## reaction Rh(cod)Cp(g) + 1/2 CH3CH(CH3)OH(g) → Rh(s) + cod(g) + CpH(g) + 1/2 CH3C(CH3)O(g), cod: 1,5-cyclooctadiene
CCSD(T) with measured sublimation enthalpies results
reaction enthalpy at 298 K: 0.66 eV

## reaction RuCp2(g) + 10 NH3(g) → Ru(s) + 10 HCN(g) + 15 H2(g)
ωB97M(2) with measured sublimation enthalpies results
remark: the same calculation in ωB97M-V missed its lab check
reaction enthalpy at 298 K: 16.94 eV

## the reaction MoH2Cp2(g) + 4 CH3OH(g) → Mo(s) + 5 C2H4(g) + 4 HCHO(g)
ωB97M(2) with measured sublimation enthalpies results
remark: the same calculation in ωB97M-V missed its lab check
reaction enthalpy at 298 K: 4.15 eV

## the reaction Ir(acac)3(g) + 3/2 BH3(g) → Ir(s) + 3/2 BH2OC(CH3)(CHC(CH3)(O))(g) + 3/2 Hacac(g), Hacac: acetylacetone (enol), acac: acetylacetonate
ωB97M(2) with measured sublimation enthalpies results
remark: the same calculation in ωB97M-V missed its lab check
reaction enthalpy at 298 K: -2.98 eV